Calculated properties

We ran r²SCAN + spin-orbit coupling on Ba4Ga4SnSe12 (P-421c) and found that its spin splitting ΔEVB is 0.00 meV and its spin-orbit-induced spin splitting in the conduction band is 0.00 meV.
When WFe5Al4 (P4/mmm) is calculated with DFT (r2SCAN), the 5d orbital population per W atom (occupied states) is 5.0, the occupied W 5d band center relative to the Fermi level is -2.64 eV, the 3d orbital population per Fe atom (occupied states) is 6.9, the occupied Fe 3d band center relative to the Fermi level is -2.31 eV, the 3p orbital population per Al atom (occupied states) is 2.4 and the occupied Al 3p band center relative to the Fermi level is -4.00 eV.
When AgCu2CoF8 (C2) is calculated with r²SCAN+U+rVV10, the net magnetic moment μ is 0.0 μB/atom.
When Ra3Ti2O7 (I4/mmm) is calculated with hybrid DFT (HSE06), the computed band gap is 3.2 eV.
When ScGe2TaO8 (I-4m2) is calculated with DFT (r2SCAN), the 5d orbital population per Ta atom (occupied states) is 2.3, the normalized first moment of the occupied Ta 5d projected density of states about the VBM is -3.73 eV, the 2p orbital population per O atom (occupied states) is 5.0 and the normalized first moment of the occupied O 2p projected density of states about the VBM is -2.32 eV.
When GaCr2VO6 (R3) is calculated with r²SCAN+U, the second-order elastic constant C11 is 376 GPa, the second-order elastic constant C12 is 170 GPa, the second-order elastic constant C13 is 163 GPa, the second-order elastic constant C33 is 351 GPa, the second-order elastic constant C44 is 107 GPa and the second-order elastic constant C14 is -7.6 GPa.
When MgAg2Zn (Imm2) is calculated with DFT (r2SCAN), the hyperbolic window width is 0.00 eV and the mean imaginary dielectric constant ε₂ due to interband transitions at wavelengths of 800 to 2500 nm is 43.
We ran DFT (r2SCAN) on Cs2CuH4F10 (P21/c) and found that its net magnetic moment μ is 0.1 μB/atom.